Simulation summary

TiNbHfN₃ [No. 44], fixed HfZrTiN₃ cell | PBEsol | D(E) averaged from about 0.2 eV below to about 0.2 eV above E_F 0.383 states/eV per atom
Al₂PtMn₆ [No. 189], pressure: 5 GPa | PBEsol (remark: doubtful) | D(E) averaged from about 0.2 eV below to about 0.2 eV above E_F 1.151 states/eV per atom
B₃N₂Sb [No. 44], fixed B₃N₂As cell | r2SCAN | D(E) averaged from about 0.2 eV below to about 0.2 eV above E_F 0.098 states/eV per atom
SnSSe [No. 164] | PBE+D3(BJ) | D(E) averaged from about 0.2 eV below to about 0.2 eV above E_F 0.439 states/eV per atom
monoclinic CoGe [C2/m], -1.6% biaxial strain in the (001) plane | PBEsol | D(E) averaged from about 0.2 eV below to about 0.2 eV above E_F 0.538 states/eV per atom | strain energy E_s 7.078 meV atom⁻¹ | mean in-plane stress (negative in compression) -5.439 GPa
Ag₂Mg₃Li₃ [No. 38], +2% isotropic strain within the (001) plane | r2SCAN | D(E) averaged from about 0.2 eV below to about 0.2 eV above E_F 0.339 states/eV per atom
TaPtAs2I2 [Pm] | MS2 | D(E) averaged from about 0.2 eV below to about 0.2 eV above E_F 0.403 states/eV per atom
Al₂CaSi₂ [No. 164], +2% isotropic strain within the (0001) plane | PBE | D(E) averaged from about 0.2 eV below to about 0.2 eV above E_F 0.156 states/eV per atom | strain energy E_s 7.820 meV atom⁻¹ | mean in-plane stress (negative in compression) 2.904 GPa
SnSrO₂S [No. 123] | r2SCAN (remark: doubtful) | D(E) averaged from about 0.2 eV below to about 0.2 eV above E_F 0.026 states/eV per atom
SiSn [No. 119] | WC | D(E) averaged from about 0.2 eV below to about 0.2 eV above E_F 0.400 states/eV per atom | mean Fermi velocity ⟨v_F⟩ 12.51 10⁵ m/s
CuBaF₂Cl₂ [No. 166] | PBEsol (remark: doubtful) | D(E) averaged from about 0.2 eV below to about 0.2 eV above E_F 0.499 states/eV per atom | spin polarisation in the vicinity of the Fermi level -96.43 %
TaHfO₄ [No. 119], pressure: 12 GPa | r2SCAN | D(E) averaged from about 0.2 eV below to about 0.2 eV above E_F 0.456 states/eV per atom
trinickel aluminide (Ni₃Al) [No. 225], pressure: 12 GPa | PBEsol | D(E) averaged from about 0.2 eV below to about 0.2 eV above E_F 0.655 states/eV per atom | mean Fermi velocity ⟨v_F⟩ 3.274 10⁵ m/s
AuLi₂Ge [No. 216], pressure: 3 GPa | PBEsol | D(E) averaged from about 0.2 eV below to about 0.2 eV above E_F 0.245 states/eV per atom | mean Fermi velocity ⟨v_F⟩ 10.07 10⁵ m/s
VZr₂HfN₄ [No. 25] | r2SCAN | D(E) averaged from about 0.2 eV below to about 0.2 eV above E_F 0.295 states/eV per atom | spin polarisation in the vicinity of the Fermi level 1.32 % | largest local magnetic moment (spin contribution) 2.076 Bohr magnetons
TlSc₂ [No. 194] | PW91 | D(E) averaged from about 0.2 eV below to about 0.2 eV above E_F 1.465 states/eV per atom
auricupride (Cu₃Au), pressure: 4 GPa | PBEsol | D(E) averaged from about 0.2 eV below to about 0.2 eV above E_F 0.248 states/eV per atom | Drude ħω_p (rms average over x, y and z) 7.256 eV | ρ_0λ averaged over transport directions 9.544 10⁻¹⁶ Ω m²
NiCo₂Fe₂ [No. 160] | r2SCAN | D(E) averaged from about 0.2 eV below to about 0.2 eV above E_F 0.774 states/eV per atom | spin polarisation in the vicinity of the Fermi level -66.29 % | largest local magnetic moment (spin contribution) 2.824 Bohr magnetons
Ga4N3P [P3m1], -4.5% biaxial strain in the (10-10) plane | PBE+D3(BJ) | D(E) averaged from about 0.2 eV below to about 0.2 eV above E_F 0.045 states/eV per atom
Si4GeSn3 [Cm], +2% uniaxial strain along [100], other dimensions held | PBEsol | D(E) averaged from about 0.2 eV below to about 0.2 eV above E_F 0.040 states/eV per atom | strain energy E_s 3.657 meV atom⁻¹ | axial stress under uniaxial loading (tensile positive) 2.337 GPa
WTaSi₄ [No. 65], -1.5% [001] uniaxial strain | PBEsol | D(E) averaged from about 0.2 eV below to about 0.2 eV above E_F 0.240 states/eV per atom | strain energy E_s 4.445 meV atom⁻¹ | axial stress under uniaxial loading (tensile positive) -6.749 GPa
IrCu3N [Pm-3m] | PBEsol | D(E) averaged from about 0.2 eV below to about 0.2 eV above E_F 0.729 states/eV per atom
barium-I | r2SCAN | D(E) averaged from about 0.2 eV below to about 0.2 eV above E_F 1.252 states/eV per atom | mean Fermi velocity ⟨v_F⟩ 3.760 10⁵ m/s | Drude ħω_p (rms average over x, y and z) 2.899 eV | ρ_0λ averaged over transport directions 25.57 10⁻¹⁶ Ω m²
SnGe [Pmna], +1% biaxial strain in the (001) plane | PBEsol | D(E) averaged from about 0.2 eV below to about 0.2 eV above E_F 0.111 states/eV per atom | strain energy E_s 1.325 meV atom⁻¹ | mean in-plane stress (negative in compression) 0.777 GPa